Crystal	System	Theory	Remark	Result
short-circuited Ag(111)/ZrO2(001)/Ag(111) capacitor with a polar Pca2_1 film	single-domain film of 8 cation layers, sharp interfaces, fcc Ag electrodes strained to the film lattice, P relative to cubic fluorite	PBEsol with a finer k-mesh on r2SCAN+rVV10 geometries	the same calculation in r2SCAN+rVV10 missed its lab check; the electrode is strained by up to 5.3%; includes any change in the interface's bonding	change in electron barrier height on polarisation reversal (pointing away from the electrode minus towards it) 0.16 eV
reaction Al(CH3CH(CH2)CH3)(N(CH3)2)* → Al(CH3CH(CH2)CH3)* + N(CH3)2* on Al/Sc-terminated Al3Sc(111)	-	RPBE//rev-vdW-DF2	-	energy barrier for the surface reaction from the adsorbed initial state 0.64 eV